Calculated properties

- Al3Ga2P3As2 (R3m, No. 160), ε_biax = +1% in the (0001) plane, all other strains zero: HSE06 calculated bandgap energy 1.99 eV
- Nb5Hf (Cmmm, No. 65), pressurized to 7.5 GPa: GGA-PBEsol volume per atom 17.3 A^3/atom
- GaAlP2 (P-4m2), -1.5% uniaxial strain along [100]: GFN1-xTB (tight binding) volume per atom 21.8 A^3/atom
- InYSb2S8 (C2/m, No. 12): HSE06+D3(BJ) volume per atom 22.4 A^3/atom
- Zn3CdO4 (R-3m, No. 166): r²SCAN volumetric mass density 7.305 g/cm3, mean nearest-neighbour (NN) spacing 2.172 angstrom, unit cell dimension a 3.094 angstrom, c 30.65 angstrom, mean distance d_avg of the 6 nearest atoms from the Cd site 2.330 angstrom
- MnSr2O2Cl2 (I4/mmm, No. 139), ε_[001] = +0.8%, uniaxial: r2SCAN+rVV10 electronic DOS in a window of about ±0.2 eV centered on the Fermi energy 0.127 states/eV per atom, spin polarization near the Fermi level -74.06 %, maximum local spin moment 4.201 μB, strain energy per atom 0.348 meV/atom, applied uniaxial stress (σ > 0 for tension) 0.645 GPa
- Sc4S2TeSeH4 (C2/m, No. 12): optB88-vdW (remark: doubtful: it includes the strain energy of another functional's geometry) ΔE_f -1.33 eV/atom
- CsKScBiTe4 (P2/m): GGA-PBEsol volume per atom 35.6 A^3/atom